Simulation summary

formula, case, method, remark, work function [eV]
vanadium disulfide, 2D sheet, DFT-LDA, -, 5.7
ordered Ta0.5Nb0.5MoSe4, 2D sheet, GGA-PBE, -, 5.4
ZIS, 2D sheet, PBE+D3, doubtful, 6.6
VSnSe4, sheet, rev-vdW-DF2, -, 5.7
Hf2Te3Se, sheet, GGA-PBE, -, 4.8
NbWS2Se2, "2D sheet, in-plane ε_xx = ε_yy = -0.75%", GGA-PBEsol, -, 5.6
WReO6, sheet, DFT-LDA, doubtful, 6.0
ordered VS1.5Se0.5, "2D sheet, in the Mo2S3Se lattice", GGA-PBEsol, doubtful, 5.7
HfSTe, "2D sheet, in-plane ε_xx = ε_yy = +1.2%", GGA-PBEsol, doubtful, 4.7
NbSn3S8, 2D sheet, GGA-PBE, -, 5.9
TiVSe2Te2, "2D sheet, in-plane ε_xx = ε_yy = +1%", DFT-LDA, doubtful, 4.9
TaMoS4, "2D sheet, in-plane ε_xx = ε_yy = +1.5%", GGA-PBEsol, -, 6.0